Simulation summary

formula, case, theory, remark, result
α-cristobalite SiO2(101) with 4.9 single silanols per nm², "reaction O-SiMe2Cl* + H2O → O-SiMe2(OH)* + HCl (co-reactant's ligand exchange; following O-H* + SiMe2Cl2 → O-SiMe2Cl* + HCl; the grafted Si is bonded to one O of the surface), 1.63 nm² cell", rev-vdW-DF2//r2SCAN+rVV10, not checked against measurements, "adsorption energy before reaction (negative if bound) -0.71 eV; reaction energy (from the separated reactants to the separated products) -0.15 eV; reaction energy (from the separated reactants to the adsorbed products, before desorption) -0.63 eV; desorption energy of the gaseous product 0.47 eV"
"Si(100)-(2×1), with one H on each dimer atom", "reaction Si-H* + Fe(iPr-amd)2 → Si-Fe(iPr-amd)* + HiPr-amd (ligand exchange on a hydrogen-ended surface; iPr-amd = N,N'-diisopropylacetamidinato), 1.18 nm² cell", HSE06-D3(BJ)//r2SCAN+rVV10, not checked against measurements, "adsorption energy before reaction (negative if bound) -1.11 eV; reaction energy (from the separated reactants to the separated products) 0.29 eV; reaction energy (from the separated reactants to the separated products, at the best site found) 0.06 eV; reaction energy (from the separated reactants to the adsorbed products, before desorption) -1.30 eV; desorption energy of the gaseous product 1.59 eV"
(0001) surface of β-Si3N4 covered with NH2 (6.0 nm⁻²) and NH (6.0 nm⁻²), "reaction N-H* + SiMe2(OMe)2 → N-SiMe2(OMe)* + MeOH (first ligand exchange), periodic cell with a 1.50 nm² cross section", rev-vdW-DF2//r2SCAN+rVV10, not checked against measurements, "adsorption energy before reaction (negative if bound) -0.53 eV; reaction energy (from the separated reactants to the separated products) 0.12 eV; reaction energy (from the separated reactants to the adsorbed products, before desorption) -0.29 eV; desorption energy of the gaseous product 0.41 eV"